compound  system  functional  remark  infrared intensity (per cell, field normal to the surface) [km/mol]
trimethylsilylated α-cristobalite SiO2(101) (2.4 OSiMe3/nm², 2.4 OH/nm²)  band of the symmetric C-H stretch of CH3 bonded to Si (2 modes per cell) at the reacting site before the step O-H* + SiMe3(NMe2) → O-SiMe3* + HNMe2, cell covering 1.6 square nanometres  rev-vdW-DF2  not checked against measurements; one of several forms of this termination  1.4